Simulation summary

crystal  symmetry  case  functional  remark  result
ABC-type thermal ALD of W on W(110) (A = WBr5, B = CH3CH2I, C = H2)  -  doses: 10 Pa for 2 s then 100 Pa for 10 s then 100 Pa for 10 s, with 5 s purges  a mean-field microkinetic model on RPBE//rev-vdW-DF2 (worse than guessing on published processes)  this model missed its lab check; depends on steps whose barriers are unknown; etching, with solid WC favoured; that may be false, as this functional puts deposition too far uphill; not yet steady; etching may be this functional's error  net W growth per cycle (400 °C) -0.44 atoms/nm²
Al(C2H5)3* → Al(C2H5)2* + C2H5* over Al3Sc(111) terminated by Al and Sc, acac precoverage 2.5 nm⁻²  -  2.03 nm² cell, acac: acetylacetonate  rev-vdW-DF2  this method missed its lab check on clean surfaces' barriers; the layer rearranges into a higher form than its reference, and a lower one may exist; the clean surface's cell may differ in width  energy of the transition state less that on the clean surface, both relative to the gas 0.67 eV
CF2 on chlorinated α-Al2O3(0001) exposing 5.1 terminal Cl and 5.1 bridging OH per 100 Å²  -  coverage 0.73 per nm², intact  ωB97M-V//r2SCAN+rVV10  not checked against measurements; at best metastable, as a reacted form is lower in r2SCAN+rVV10; a bond of the surface opens  adsorption energy (negative if bound) -0.58 eV
4H-SiC  P63mc  Be on Si's site, 4H polytype, charge 0, spin 1, on the hexagonal site of Si, about Cs symmetry, nucleus: Be with 3 C at 1.77 to 2.06 Å, part of the defect, 2.06 Å from the atom with the most spin  PBEsol on HSE06 geometries  -  isotropic ⁹Be hyperfine coupling a 1.30 MHz; axial ⁹Be hyperfine coupling b (A∥ = a + 2b) 0.52 MHz; quadrupole coupling eQVzz/h of ⁹Be -1.08 MHz; net spin on the atom (in its Voronoi cell) 0.093 electrons
gaseous Co(EtCp)(OH)  -  name: (ethylcyclopentadienyl)(hydroxo)cobalt  ωB97M-V//ωB97X-D3(BJ)  the doublet is spin-contaminated, so the true gap may differ much  electronic energy of the doublet relative to the quartet 0.61 eV
gas-phase dissociative electron attachment e⁻ + WCl5(NHtBu) → WCl4(NHtBu)⁻ + Cl  -  -  B2GP-PLYP-D3(BJ)//ωB97X-D3(BJ)  not checked against measurements  thermochemical threshold energy at 0 K -0.58 eV
Si–N scission by 2 HF(aq) in the Si(CH3)(NH2)2-NHSiH3 cluster representing SiCN  -  3 further explicit waters, etchant at 1 mol/L, its parts already together, associative path  ωB97M-V/SMD//B3LYP-D4  this method missed its lab check; probably overstates the barrier, as another protonated group would leave first; ωB97M-V's Si-N barriers are far below those from measured etch rates  Gibbs energy barrier at 25 °C (largest rise from the reactants or any minimum reached first) 40.9 kJ/mol; log10 of the Eyring rate per bond in s⁻¹ (25 °C, 1 mol/L of preassociated etchant) 5.6
amorphous In-Ga oxide (In:Ga = 3:1)  -  O atom (bonded to 2 In and 1 Ga; 3.03 Å from the defect) at an O vacancy (charge 0; the missing O was bonded to 3 In; nearest metals In at 1.6 Å, In at 2.2 Å, In at 2.6 Å, In at 2.8 Å and Ga at 3.0 Å)  r2SCAN  not checked against measurements; a learned potential made the glass; with the core hole its sign may differ  initial-state O 1s binding-energy shift (relative to its element's mean in the defect-free film) 0.27 eV; initial-state O 1s binding-energy shift (relative to the same atom without the defect) 0.17 eV
amorphous oxide of Ga and Zn in the atomic ratio 1:2  -  O atom (of a hydroxyl; neighbours Zn at 2.01 Å (which has 4 O), Zn at 2.04 Å (4 O), Zn at 2.05 Å (4 O); H at 0.969 Å; 0.97 Å from the defect) at interstitial H (charge +1; as a hydroxyl; nearest metals Zn at 2.4 Å, Zn at 2.5 Å, Zn at 2.6 Å, Zn at 3.2 Å and Zn at 3.2 Å)  r2SCAN  such values missed their lab check; a learned potential made the glass  quadrupole coupling C_Q of ¹⁷O -6.25 MHz; field-gradient asymmetry η 0.48
breaking of the W-O bond in a cluster model of WO3, WO2(OH)-OWO2OH, on reaction with H3PO4 in the aqueous phase  -  1 further explicit water, etchant at 1 mol/L, a path on which the metal first binds the new group  ωB97M-V/SMD//B3LYP-D4  this method missed its lab check; includes the metal's uptake of water; the metal may hold too few waters; forms with a further bridge, which can be much lower, were left out  Gibbs energy of the reactant complex relative to the separated reactants (25 °C) -10.1 kJ/mol; Gibbs energy of the first transition state relative to the separated reactants (W-O forms, 25 °C) -9.9 kJ/mol; Gibbs energy of the first intermediate relative to the separated reactants (with the bond whole and a new group other than water on the metal, 25 °C) -28.8 kJ/mol; Gibbs energy of the second transition state relative to the separated reactants (W-O forms, 25 °C) -15.9 kJ/mol; Gibbs energy of the second intermediate relative to the separated reactants (with the bond whole and a new group other than water on the metal, 25 °C) -22.4 kJ/mol; Gibbs energy of the third transition state relative to the separated reactants (W-O breaks, 25 °C) 5.7 kJ/mol
*SiClF2 → *SiClF + *F on the Si/Ti-terminated Ti5Si3(0001) facet  -  -  RPBE//rev-vdW-DF2  not checked against measurements; the program warned about an electronic state  reaction energy (each species adsorbed separately) -0.73 eV
Pd2Si  P-62m  interstitial Ta  optB86b-vdW on r2SCAN geometries  not checked against measurements  solution energy (against bulk Ta) 1.41 eV
a bilayer of WSiGeN4 (N-Ge-N-W-N-Si-N from the bottom) on MoSi2N4 in AbBcBbA AbBcBbA stacking  -  sites lettered from the bottom, anions in capitals, strained to a common lattice  optB86b-vdW  not checked against measurements  energy relative to AbBcBbA BcCaCcB stacking 62.04 meV per unit cell; interlayer spacing between the facing atomic planes 3.419 Å; electrostatic potential step (vacuum above minus below) 534.4 mV
rhombohedral bismuth triselenide  R-3m  substitutional Al impurity at the Bi site  r2SCAN+rVV10  -  distance from the Al atom to its nearest neighbour, Se (charge 0) 2.56 Å; displacement of the Al atom from the lattice site (charge 0) 0.22 Å
aqueous conversion of [Pb(C2H4NO2)(OH)(H2O)] (distorted seesaw, singlet, ligand bound by 1 amine N and 1 carboxyl O) to [Pb(C2H4NO2)(OH)] (trigonal pyramidal, singlet, ligand bound by 1 amine N and 1 carboxyl O)  -  balanced by liquid water; ligand, in any protonation state: glycinate  r2SCAN-D4/SMD//B3LYP-D4 with no outer waters  not checked against measurements  standard Gibbs energy change at 25 °C -2.6 kJ/mol
cubic diamond (Fd-3m) with 3.12% substitution of C by Sn (dopant density 5.5×10²¹ cm⁻³)  -  periodic array of neutral dopants, at the undoped r2SCAN lattice, no spin-orbit coupling  HSE06 on r2SCAN geometries  not checked against measurements  shift of the valence band edge on doping (aligned at the host's cores) 0.773 eV; spectral weight kept by the valence band edge 62 %; share of the valence band edge on Sn 17 %; shift of the conduction band edge on doping (aligned at the host's cores) -0.012 eV; spectral weight kept by the conduction band edge 85 %; share of the conduction band edge on Sn 8.8 %